First-principles data

| compound | symmetry | system | functional | remark | result |
|---|---|---|---|---|---|
| trigonal SnSi5C6 | P3m1 | -0.8% isotropic strain within the (0001) plane | DFT (PBE) | - | harmonic mean of the directional hole effective masses 0.614 m0; total energy per atom referenced to zero strain 2.365 meV atom⁻¹; mean in-plane normal stress in the tension-positive convention -4.135 GPa |
| KLaZr2O6 | P4/mmm | - | DFT (PBE) | doubtful | harmonic mean of the directional hole effective masses 1.658 m0 |
| rhombohedral NaLiSb2F12 | R-3m | same cell size and shape as NaLiAs2F12 | DFT (PBE) | doubtful | harmonic mean of the directional hole effective masses 3.587 m0 |
| tetragonal GeSi5N8 | I-4 | +1.6% isotropic strain within the (001) plane | DFT (LDA) | doubtful | harmonic mean of the directional hole effective masses 1.331 m0 |